Calculated properties

## amorphous mixed oxide of indium, gallium and zinc in the atomic proportions 1:3:6, Zn atom (bonded to 4 O; 3.15 Å from the defect) at an O vacancy (charge 0; the missing O was bonded to 4 Zn; nearest metals Zn at 1.6 Å, Zn at 1.8 Å, Zn at 1.8 Å, Zn at 2.9 Å and Zn at 3.1 Å)
r2SCAN results
remark: not checked against measurements; a learned potential made the glass; with the core hole its sign may differ
initial-state Zn 1s binding energy relative to the average for zinc in the defect-free film: 0.10 eV
initial-state Zn 1s core-level binding energy shift relative to the same atom in the defect-free structure: -0.19 eV

## a-InGaZnO₄ at a low density of 4.75 g/cm³, Zn atom (bonded to 4 O; 2.56 Å from the defect) at an O vacancy with one H 4.1 Å away (charge +1; as H on metal; the missing O was bonded to 2 Ga and 1 Zn; the metals nearest to the vacant site are Zn at 2.0 Å, Ga at 2.5 Å, Ga at 3.3 Å, In at 3.6 Å and In at 3.7 Å)
r2SCAN results
remark: not checked against measurements; a learned potential made the glass; includes a lasting rearrangement of the glass; without the cell's charged background, about 0.2 eV higher per unit of positive charge; with the core hole its sign may differ
initial-state Zn 1s binding energy relative to the average for zinc in the defect-free film: 0.17 eV
initial-state Zn 1s core-level binding energy shift relative to the same atom in the defect-free structure: -0.25 eV

## a-In-Zn-O (cation ratio In:Zn = 1:3), Zn atom (bonded to 4 O; 3.76 Å from the defect) at interstitial H (charge -1; as H on metal; nearest metals Zn at 1.6 Å, Zn at 1.7 Å, Zn at 2.7 Å, In at 2.9 Å and Zn at 3.2 Å)
r2SCAN results
remark: not checked against measurements; a learned potential made the glass; usually not the lowest form at this charge; includes a lasting rearrangement of the glass; without the cell's charged background, about 0.2 eV higher per unit of positive charge; with the core hole its sign may differ
initial-state Zn 1s binding energy relative to the average for zinc in the defect-free film: -0.23 eV
initial-state Zn 1s core-level binding energy shift relative to the same atom in the defect-free structure: 0.14 eV

## amorphous In-Ga-Zn oxide (In:Ga:Zn = 1:2:1), Zn atom (bonded to 4 O; 2.95 Å from the defect) at interstitial H (charge -1; as H on metal; nearest metals Ga at 1.6 Å, Zn at 2.1 Å, In at 2.8 Å, Zn at 3.0 Å and Zn at 3.2 Å)
r2SCAN results
remark: not checked against measurements; a learned potential made the glass; usually not the lowest form at this charge; without the cell's charged background, about 0.2 eV higher per unit of positive charge; with the core hole its sign may differ
initial-state Zn 1s binding energy relative to the average for zinc in the defect-free film: -0.38 eV
initial-state Zn 1s core-level binding energy shift relative to the same atom in the defect-free structure: 0.08 eV

## a-Ga-Zn-O (cation ratio Ga:Zn = 1:5), Zn atom (bonded to 4 O; 3.95 Å from the defect) at an O vacancy (charge +2; the missing O was bonded to 1 Ga and 2 Zn; nearest metals Zn at 2.2 Å, Zn at 2.3 Å, Ga at 2.7 Å, Ga at 3.1 Å and Zn at 3.3 Å)
r2SCAN results
remark: not checked against measurements; a learned potential made the glass; includes a lasting rearrangement of the glass; without the cell's charged background, about 0.2 eV higher per unit of positive charge; with the core hole its sign may differ
initial-state Zn 1s binding energy relative to the average for zinc in the defect-free film: -0.28 eV
initial-state Zn 1s core-level binding energy shift relative to the same atom in the defect-free structure: 0.05 eV

## amorphous mixed oxide of indium, gallium and zinc in the atomic proportions 1:1:4, Zn atom (bonded to 4 O; 2.86 Å from the defect) at interstitial H (charge +1; as a hydroxyl; nearest metals Zn at 2.3 Å, Ga at 2.6 Å, Ga at 2.7 Å, In at 2.9 Å and Zn at 2.9 Å)
r2SCAN results
remark: not checked against measurements; a learned potential made the glass; without the cell's charged background, about 0.2 eV higher per unit of positive charge; with the core hole its sign may differ
initial-state Zn 1s binding energy relative to the average for zinc in the defect-free film: -0.06 eV
initial-state Zn 1s core-level binding energy shift relative to the same atom in the defect-free structure: 0.09 eV

## amorphous In-Zn oxide (In:Zn = 1:2), Zn atom (bonded to 4 O; 3.73 Å from the defect) at interstitial H (charge -1; as H on metal; nearest metals Zn at 1.7 Å, Zn at 1.7 Å, Zn at 2.6 Å, Zn at 2.7 Å and Zn at 2.9 Å)
r2SCAN results
remark: not checked against measurements; a learned potential made the glass; usually not the lowest form at this charge; includes a lasting rearrangement of the glass; without the cell's charged background, about 0.2 eV higher per unit of positive charge; with the core hole its sign may differ
initial-state Zn 1s binding energy relative to the average for zinc in the defect-free film: -0.28 eV
initial-state Zn 1s core-level binding energy shift relative to the same atom in the defect-free structure: 0.04 eV

## a-Ga-Zn-O (cation ratio Ga:Zn = 1:1), Zn atom (bonded to 4 O; 3.02 Å from the defect) at an O vacancy (charge 0; the missing O was bonded to 3 Ga; nearest metals Ga at 1.6 Å, Ga at 1.7 Å, Ga at 2.4 Å, Zn at 3.0 Å and Zn at 3.4 Å)
r2SCAN results
remark: not checked against measurements; a learned potential made the glass; with the core hole its sign may differ
initial-state Zn 1s binding energy relative to the average for zinc in the defect-free film: 0.02 eV
initial-state Zn 1s core-level binding energy shift relative to the same atom in the defect-free structure: 0.13 eV

## amorphous mixed oxide of indium, gallium and zinc in the atomic proportions 2:1:2, Zn atom (bonded to 4 O; 2.36 Å from the defect) at an O vacancy holding two H (charge 0; as two H on metals; the missing O was bonded to 3 In and 1 Zn; nearest metals In at 2.0 Å, Zn at 2.1 Å, In at 2.2 Å, In at 2.3 Å and Zn at 3.6 Å)
r2SCAN results
remark: not checked against measurements; a learned potential made the glass; with the core hole its sign may differ
initial-state Zn 1s binding energy relative to the average for zinc in the defect-free film: -0.08 eV
initial-state Zn 1s core-level binding energy shift relative to the same atom in the defect-free structure: -0.12 eV

## amorphous mixed oxide of indium, gallium and zinc in the atomic proportions 2:3:1, Zn atom (bonded to 4 O; 4.00 Å from the defect) at interstitial H (charge +1; as a hydroxyl; nearest metals Zn at 2.5 Å, In at 2.7 Å, Zn at 2.7 Å, In at 2.8 Å and Ga at 3.1 Å)
r2SCAN results
remark: not checked against measurements; a learned potential made the glass; includes a lasting rearrangement of the glass; without the cell's charged background, about 0.2 eV higher per unit of positive charge; with the core hole its sign may differ
initial-state Zn 1s binding energy relative to the average for zinc in the defect-free film: 0.33 eV
initial-state Zn 1s core-level binding energy shift relative to the same atom in the defect-free structure: 0.31 eV

## amorphous mixed oxide of indium, gallium and zinc in the atomic proportions 2:1:3, Zn atom (bonded to 4 O; 2.68 Å from the defect) at interstitial H (charge -1; as H on metal; nearest metals Zn at 1.7 Å, Zn at 1.7 Å, Zn at 2.5 Å, Zn at 2.7 Å and In at 3.0 Å)
r2SCAN results
remark: not checked against measurements; a learned potential made the glass; usually not the lowest form at this charge; includes a lasting rearrangement of the glass; without the cell's charged background, about 0.2 eV higher per unit of positive charge; with the core hole its sign may differ
initial-state Zn 1s binding energy relative to the average for zinc in the defect-free film: 0.33 eV
initial-state Zn 1s core-level binding energy shift relative to the same atom in the defect-free structure: 0.07 eV

## amorphous In-Zn oxide (In:Zn = 1:5), Zn atom (bonded to 3 O; to 4 O without the defect; 1.71 Å from the defect) at an O vacancy with one H 2.7 Å away (charge -1; as H on metal; the missing O was bonded to 4 Zn; the metals nearest to the vacant site are Zn at 1.6 Å, Zn at 1.7 Å, Zn at 1.7 Å, Zn at 2.8 Å and Zn at 3.1 Å)
r2SCAN results
remark: not checked against measurements; a learned potential made the glass; metals trap two of the electrons, and in HSE06 such forms are almost never as stable as charge +1; without the cell's charged background, about 0.2 eV higher per unit of positive charge; with the core hole its sign may differ
initial-state Zn 1s binding energy relative to the average for zinc in the defect-free film: 0.89 eV
initial-state Zn 1s core-level binding energy shift relative to the same atom in the defect-free structure: 0.77 eV

## a-In-Zn-O (cation ratio In:Zn = 2:1), Zn atom (bonded to 4 O; 3.93 Å from the defect) at an O vacancy (charge +2; the missing O was bonded to 3 In; nearest metals In at 1.9 Å, In at 2.2 Å, In at 2.5 Å, In at 3.0 Å and In at 3.2 Å)
r2SCAN results
remark: not checked against measurements; a learned potential made the glass; without the cell's charged background, about 0.2 eV higher per unit of positive charge; with the core hole its sign may differ
initial-state Zn 1s binding energy relative to the average for zinc in the defect-free film: -0.04 eV
initial-state Zn 1s core-level binding energy shift relative to the same atom in the defect-free structure: 0.09 eV

## amorphous mixed oxide of indium, gallium and zinc in the atomic proportions 3:2:1, Zn atom (bonded to 4 O; 3.98 Å from the defect) at an O vacancy (charge +2; the missing O was bonded to 1 In and 2 Ga; nearest metals In at 2.3 Å, Ga at 2.3 Å, Ga at 2.4 Å, In at 2.9 Å and In at 3.4 Å)
r2SCAN results
remark: not checked against measurements; a learned potential made the glass; includes a lasting rearrangement of the glass; without the cell's charged background, about 0.2 eV higher per unit of positive charge; with the core hole its sign may differ
initial-state Zn 1s binding energy relative to the average for zinc in the defect-free film: 0.35 eV
initial-state Zn 1s core-level binding energy shift relative to the same atom in the defect-free structure: 0.15 eV

## a-Ga-Zn-O (cation ratio Ga:Zn = 2:1), Zn atom (with a share of the trapped electrons; neighbours O at 1.98, 2.05 and 2.15 Å; nearest metal Zn at 2.45 Å; 4.13 Å from the defect) at interstitial H (charge -1; as a hydroxyl; nearest metals Zn at 2.3 Å, Ga at 2.4 Å, Ga at 2.5 Å, Zn at 2.6 Å and Ga at 3.3 Å)
r2SCAN results
remark: not checked against measurements; a learned potential made the glass; it may ionize in a larger cell; metals trap two of the electrons; without the cell's charged background, about 0.2 eV higher per unit of positive charge; with the core hole its sign may differ
initial-state Zn 1s binding energy relative to the average for zinc in the defect-free film: 0.40 eV
initial-state Zn 1s core-level binding energy shift relative to the same atom in the defect-free structure: -0.31 eV

## amorphous In-Ga-Zn oxide (In:Ga:Zn = 1:4:1), Zn atom (bonded to 4 O; 3.69 Å from the defect) at interstitial H (charge -1; as H on metal; nearest metals Ga at 1.6 Å, Ga at 2.1 Å, In at 3.1 Å, Ga at 3.3 Å and Ga at 3.4 Å)
r2SCAN results
remark: not checked against measurements; a learned potential made the glass; usually not the lowest form at this charge; includes a lasting rearrangement of the glass; without the cell's charged background, about 0.2 eV higher per unit of positive charge; with the core hole its sign may differ
initial-state Zn 1s binding energy relative to the average for zinc in the defect-free film: 0.05 eV
initial-state Zn 1s core-level binding energy shift relative to the same atom in the defect-free structure: 0.02 eV